r²SCAN predicts that K2Sc2O2TeS in Pmm2, no. 25 has an enthalpy of formation of -2.08 eV per atom. mBEEF predicts that Ru3CuAl2 in P3m1, no. 156 has an enthalpy of formation of -0.17 eV per atom. PET-OMAD-S (machine-learned potential) predicts that Cu7In in Fm-3m, no. 225 has an enthalpy of formation of 0.05 eV per atom. PET-OMat-S (machine-learned potential) gives CrFe5Al2 in I4/mmm an enthalpy of formation of -0.16 eV per atom. r²SCAN gives Ti8Pt in I4/mmm, no. 139 an enthalpy of formation of -0.20 eV per atom. r2SCAN+rVV10 predicts that La2Cr2CSi2 in I4/mmm, no. 139 has an enthalpy of formation of -0.40 eV per atom. r2SCAN+rVV10 predicts that Sc4RhNi2Zn in R-3m has an enthalpy of formation of -0.60 eV per atom. r²SCAN predicts that Fe3Ir2Pt4Ni3 in P2/m, no. 10 (remark: doubtful: it includes the strain energy of another functional's geometry) has an enthalpy of formation of -0.22 eV per atom. HSE gives Rh4NiCu5 in P3m1, no. 156 (remark: doubtful: it includes the strain energy of another functional's geometry) an enthalpy of formation of 0.03 eV per atom. r²SCAN gives Rh2Cu2Zn in R-3m, no. 166 an enthalpy of formation of 0.00 eV per atom. GGA-PBEsol predicts that Ti6W5Rh in Immm, no. 71 has an enthalpy of formation of -0.11 eV per atom. GGA-PBEsol predicts that HgCuO in P2_1/m, no. 11 has an enthalpy of formation of -0.26 eV per atom. PET-MAD-S 1.6 (machine-learned potential) gives Pb3MgS4 in Pmn2_1, no. 31 an enthalpy of formation of -0.88 eV per atom. AM05 predicts that Ca2Hg3Cu2 in C2/m, no. 12 (remark: doubtful: it includes the strain energy of another functional's geometry) has an enthalpy of formation of -0.41 eV per atom. MACE-MPA-0 (machine-learned potential) predicts that AuAlOSe in P4/nmm (remark: doubtful: it includes the strain energy of another functional's geometry) has an enthalpy of formation of -0.96 eV per atom. GGA-PBEsol gives Rb4HfS4 in I-42m an enthalpy of formation of -1.29 eV per atom. r2SCAN+rVV10 gives CoIrAgCu in Pmm2, no. 25 an enthalpy of formation of 0.30 eV per atom. r²SCAN gives Ta2Mo5Co in Pmmm, no. 47 an enthalpy of formation of -0.07 eV per atom. PET-OMAD-S (machine-learned potential) gives In5AlN4P2 in R3, no. 146 an enthalpy of formation of -0.07 eV per atom. r²SCAN gives Fe3Ni in Cmmm, no. 65 an enthalpy of formation of -0.03 eV per atom. r²SCAN predicts that W2Co3NiSi6 in R3m, no. 160 has an enthalpy of formation of -0.18 eV per atom. MACE-MPA-0 (machine-learned potential) gives GaBiO4 in Cmmm an enthalpy of formation of -1.35 eV per atom. DFT-LDA predicts that Cd7S5Se2 in C2/m (remark: doubtful: it includes the strain energy of another functional's geometry) has an enthalpy of formation of -0.55 eV per atom. WC predicts that MnTiF6 in Fm-3m has an enthalpy of formation of -2.97 eV per atom. GGA-PBEsol predicts that Sc3AsS3 in P2_1/m, no. 11 has an enthalpy of formation of -1.76 eV per atom. MS2 gives TiSi in Cmmm (remark: doubtful: it includes the strain energy of another functional's geometry) an enthalpy of formation of -0.45 eV per atom. As measured, TiSi (Pnma) has a formation enthalpy of -0.824 eV/atom. PBEsol+D3 predicts that C14H4F6N4 in P-1 has an enthalpy of formation of -0.42 eV per atom. WC gives CoNiSi2 in P2_1, no. 4 (remark: doubtful: it includes the strain energy of another functional's geometry) an enthalpy of formation of -0.59 eV per atom. r²SCAN predicts that LuVBiO in Pmma, no. 51 has an enthalpy of formation of -1.63 eV per atom. DFT-LDA predicts that TlNa4Cl5 in Immm, no. 71 has an enthalpy of formation of -1.75 eV per atom. GGA-PBEsol predicts that Pd3Co2In2 in C2/m, no. 12 has an enthalpy of formation of -0.17 eV per atom. HSE gives SnSe in Imm2 (remark: doubtful: it includes the strain energy of another functional's geometry) an enthalpy of formation of -0.40 eV per atom. In experiments on SnSe (SOL-B), the formation enthalpy is -22.6 kcal/mol, or -0.49 eV/atom (298 K).